Calculated properties

Task: estimate the r²SCANh result for MnGeCl4 (space group C2/m).
Answer: calculated band gap 3.94 eV